Computed values

When CoFe (Cmmm, #65) (at p = 6 GPa) is calculated with DFT-PBE, the density of states within about 0.2 eV of the Fermi level is 0.765 states/eV per atom, the mean Fermi velocity is 4.073 10⁵ m/s, the spin polarisation near the Fermi level is -58.96 % and the largest spin moment on one atom is 2.631 μB. As measured, CoFe (Pm-3m) at ambient pressure has an ordered moment of 2.9 μB (for Fe).
We ran SevenNet-0 (machine-learned potential) on HfO$_{9}$Sr$_{3}$Ti$_{2}$ (P4/mmm, #123) (remark: without LO-TO splitting) and found that its top optical phonon is 760 cm⁻¹.
When GeSe$_{2}$Sn (Pmn2$_{1}$, #31) (under biaxial strain of -0.8% in the (010) plane) is calculated with rev-vdW-DF2, the lattice constant a is 4.001 Å, the lattice constant b is 11.32 Å, the lattice constant c is 4.417 Å, the density is 5.799 g/cm³, the mean distance to the nearest neighbour is 2.690 Å and the shortest distance from Ge to its first shell of neighbours is 2.587 Å.
When BaHf$_{2}$O$_{6}$Pb (Amm2, #38) is calculated with DFT (r2SCAN), the theoretical smallest direct gap is 4.431 eV.
When GeO$_{8}$Zr$_{3}$ (Pmmm, #47) is calculated with DFT (LDA) (remark: doubtful), the mean electron mass is 0.97 electron masses.
We ran DFT-PBE on BCo$_{4}$Sr (Pnma, #62) and found that its largest spin moment on one atom is 1.510 μB.
When Sc2TeSe (R-3m) (on the lattice of Bi2TeSe) is calculated with DFT (r2SCAN), the density of states within about 0.2 eV of the Fermi level is 0.976 states/eV per atom.
We ran DFT-PBE on NbNI (P-6m2) and found that its density of states within about 0.2 eV of the Fermi level is 0.677 states/eV per atom.